Calculated properties

According to hybrid DFT (HSE06), PtAu (space group R-3m) (remark: doubtful: it includes the strain energy of another functional's geometry) has a ΔHf of 0.02 eV/atom.
At the MACE-MPA-0 (machine-learned potential) level, Cu10InSn (space group C2/m) shows a ΔHf of 0.02 eV/atom.